Computed values

Task: estimate the LDA result for BiCoZr (F-43m, cubic) (-2% strain applied along the [110] axis).
Answer: total energy per atom referenced to zero strain 4.067 meV/atom and uniaxial stress σ (positive in tension) -3.447 GPa

Q: What does r²SCAN give for barium hexafluorostannate (Fm-3m, cubic) ((001) plane strained biaxially by +0.8%)?
A: The total energy per atom referenced to zero strain is 1.089 meV/atom and the mean in-plane stress (negative in compression) is 0.891 GPa.

Task: estimate the SevenNet-l3i5 (machine-learned potential) result for AgLi₃Cl₄ (R3m, rhombohedral) ((0001) plane strained biaxially by +2%).
Answer: total energy per atom referenced to zero strain 1.939 meV/atom and mean in-plane stress (negative in compression) 0.682 GPa

Task: estimate the MACE-MPA-0 (machine-learned potential) result for magnesium orthotitanate (P-3m1, trigonal) (+1.5% [1-100]/[0001] shear strain).
Answer: total energy per atom referenced to zero strain 0.295 meV/atom and tangential stress 0.540 GPa

Q: What does PBEsol+D3(BJ) give for rutile GeO2 (P42/mnm) (+1.6% uniaxial strain along [001], other dimensions held)?
A: The total energy per atom referenced to zero strain is 4.079 meV/atom and the uniaxial stress σ (positive in tension) is 8.536 GPa.

Task: estimate the r²SCAN result for chalcopyrite-type CuPN₂ (ε_biax = -2.4% in the (110) plane, all other strains zero).
Answer: total energy per atom referenced to zero strain 19.66 meV/atom and mean in-plane stress (negative in compression) -14.49 GPa

Task: estimate the HSE06 result for AlZn₃ (C2/m, monoclinic) ((010) plane strained biaxially by -2%) (remark: doubtful: the k-mesh, or the interpolation on it, may be too coarse).
Answer: total energy per atom referenced to zero strain 3.131 meV/atom and mean in-plane stress (negative in compression) -1.119 GPa

Q: What does PET-OMat-S (machine-learned potential) give for Li₃NaB₂F₁₀ (C2/m, monoclinic) (ε_biax = +1% in the (001) plane, all other strains zero)?
A: The total energy per atom referenced to zero strain is 0.729 meV/atom and the mean in-plane stress (negative in compression) is 0.984 GPa.